Simulation summary

DFT-HSE06 gives Mo2PtNi (Pmm2) a volume of 13.9 Å³/atom.
SevenNet-l3i5 (machine-learned potential) predicts that AuCd-type MoPt (-0.8% biaxial strain parallel to (010)) has a volume of 15.3 Å³/atom.
DFT-PBEsol predicts that PbSi4C4Sn (P3m1) has a volume of 14.3 Å³/atom.
PET-OMAD-S (machine-learned potential) gives half-Heusler LaPtBi (F-43m) a volume of 27.2 Å³/atom.
PET-OMat-S (machine-learned potential) gives BeTe (F-43m) a volume of 22.7 Å³/atom.
BLYP gives rubidium cesium zinc oxide (RbCsZnO2) (I4mm) a volume of 27.9 Å³/atom.
DFT-PBEsol predicts that AuMg5 (P-62m) has a volume of 19.7 Å³/atom.
DFT-HSE06 gives yttrium nickel telluride (Y2Ni2Te) (P-6m2) (-1% biaxial strain parallel to (0001)) a volume of 22.1 Å³/atom.
DFT-PBEsol gives ordered Sc0.5Ga0.5N (R-3m) (at a pressure of 5 GPa) a volume of 10.0 Å³/atom.
DFT-r2SCAN predicts that tantalum phosphide (TaP) (Pnma) has a volume of 16.2 Å³/atom.
DFT-r2SCAN predicts that the Cu-Pb compound Cu5Pb (R32) has a volume of 13.8 Å³/atom.
optB86b-vdW predicts that Ta3CN2 (Amm2) has a volume of 11.7 Å³/atom.